DFT results

[r2SCAN-D4//ωB97X-D3(BJ)] the gas-phase dissociation WOF4 → WF4 + O (remark: not checked against measurements): bond dissociation energy at 0 K = 7.52 eV
[PBEsol] L12 Al3Sc (Pm-3m), W on Sc's site (remark: not checked against measurements): relaxation volume = -10.0 Å^3, dE_f/dε for biaxial strain in the (001) plane, tension positive = 90 meV/%, strain derivative of the defect formation energy under uniaxial tension along [100] = 37 meV/%
[harmonic transition-state theory on optB88-vdW//rev-vdW-DF2] reaction cod* + O* → cyclo[CH2CH2CHCHCH2CHCHCH]* + OH* on Rh(211), cod: 1,5-cyclooctadiene (remark: the same calculation in rev-vdW-DF2 missed its lab check on barriers): log10 of the forward reaction rate per site in s⁻¹ at unit coverages and 200 °C = -1.7, log10 of the forward reaction rate per site in s⁻¹ at unit coverages and 300 °C = 0.9, log10 of the forward reaction rate per site in s⁻¹ at unit coverages and 400 °C = 2.7, log10 of the backward rate constant in site⁻¹ s⁻¹ at 300 °C and unit coverages = -3.3
[HSE06] α-quartz SiO₂, pair made of N on the O site and Ge on the Si site (N_O–Ge_Si), charge 0, spin 1/2, about C1 symmetry, nucleus: O with 1 Si at 1.61 Å and 1 Ge at 1.73 Å, 2.84 Å from the atom with the most spin: ¹⁷O principal hyperfine coupling constant (smallest in magnitude) = -5.09 MHz, ¹⁷O principal hyperfine coupling constant (middle by magnitude) = -5.18 MHz, largest-magnitude principal value of the ¹⁷O hyperfine tensor = -15.2 MHz, core spin-polarisation contribution to A_iso(¹⁷O) = 2.34 MHz
[transition-state theory with Eckart tunneling on ωB97M-V//ωB97X-D3(BJ) (ωB97X-V for some structures)] gas-phase silylation MoO2(acac)2 + SiH4 → MoO2(SiH3)(acac) + Hacac, Hacac: acetylacetone (enol), acac: acetylacetonate (remark: not checked against measurements): log10 k at 100 °C (high-pressure limit, k in cm³ molecule⁻¹ s⁻¹) = -41.5, log10 k at 200 °C (high-pressure limit, k in cm³ molecule⁻¹ s⁻¹) = -35.6, log10 k at 300 °C (high-pressure limit, k in cm³ molecule⁻¹ s⁻¹) = -31.7, log10 k at 400 °C (high-pressure limit, k in cm³ molecule⁻¹ s⁻¹) = -28.9
[r²SCAN] non-crystalline In–Ga–Zn oxide with [In]:[Ga]:[Zn] = 5:1:6, In atom (bonded to 5 O; to 4 O without the defect; 3.44 Å from the defect) at interstitial H (charge -1; as H on metal; nearest metals Zn at 1.7 Å, Zn at 1.7 Å, Ga at 2.8 Å, Zn at 3.0 Å and In at 3.1 Å) (remark: such values missed their lab check, which had only other elements; a learned potential made the glass; usually not the lowest form at this charge): ¹¹⁵In quadrupolar coupling constant C_Q = 265 MHz, electric field gradient asymmetry parameter = 0.20
[DD-PBE0 on HSE06 geometries] wurtzite ZnO (P63mc), Se on O's site, charge +1, spin 1/2, about C1 symmetry, nucleus: Zn with 3 O at 1.93 to 1.95 Å and 1 Se at 2.39 Å, 2.39 Å from the atom with the most spin (remark: the isotropic part lacks core polarization): ⁶⁷Zn isotropic hyperfine interaction A_iso = -14.8 MHz, axial component (A∥ − A_iso)/2 of the ⁶⁷Zn hyperfine tensor = 2.69 MHz
[binary-encounter-Bethe (BEB) theory on Hartree-Fock orbitals with an ωB97M-V threshold] gaseous ZnEt2(NCMe), name: (acetonitrile)diethylzinc (remark: not checked against measurements): σ_ion (total, electron impact, 50 eV) = 19.4 Å², σ_ion (total, electron impact, 70 eV) = 20.7 Å², σ_ion (total, electron impact, 100 eV) = 20.3 Å², σ_ion (total, electron impact, 200 eV) = 16.4 Å², σ_ion (total, electron impact, 500 eV) = 9.95 Å², σ_ion (total, electron impact, 1000 eV) = 6.16 Å²
[HSE06 on r2SCAN geometries] non-crystalline In–Ga–Zn oxide with [In]:[Ga]:[Zn] = 2:2:1, O atom (neighbours Ga at 1.83 Å (which has 4 O), In at 2.03 Å (5 O), In at 2.26 Å (5 O); 2.41 Å from the defect) at interstitial H (charge -1; as H on metal; nearest metals Ga at 1.8 Å, In at 1.9 Å, Ga at 2.8 Å, In at 3.1 Å and In at 3.3 Å) (remark: such values missed their lab check; a learned potential made the glass; usually not the lowest form at this charge): C_Q(¹⁷O) = 4.77 MHz, electric field gradient asymmetry parameter = 0.61
[HSE06] zinc-blende AlSb, Zr on the Al site (Zr_Al), atoms exchanged with reservoirs of the pure elements (remark: a hybrid suits this metal reservoir poorly; not checked against measurements): defect formation energy E^f for a mid-gap Fermi level = 1.37 eV, equilibrium charge state for a mid-gap Fermi level = 0.00 e, formation energy in the +1 charge state with the Fermi level at the valence band maximum = 0.57 eV, formation energy in the 0 charge state with the Fermi level at the valence band maximum = 1.37 eV, formation energy in the -1 charge state with the Fermi level at the valence band maximum = 2.75 eV
[r²SCAN] hexagonal La₂O₃ (P-3m1), W on the La site (W_La) (remark: the spin is unsure): on-site magnetic moment of W in the 0 charge state, integrated over the PAW sphere = 0.78 μ_B, on-site magnetic moment of W in the -1 charge state, integrated over the PAW sphere = 1.51 μ_B
[PBEsol] hexagonal close-packed Ru, interstitial C (Cᵢ), lowest-energy state along the hop path (remark: a rival form or path lies close; this method missed its lab check): lowest eigenvalue of the elastic dipole tensor (positive for lattice expansion) = 16.2 eV, intermediate eigenvalue of the elastic dipole tensor (positive for lattice expansion) = 16.2 eV, largest principal value of the elastic dipole tensor (positive for lattice expansion) = 18.2 eV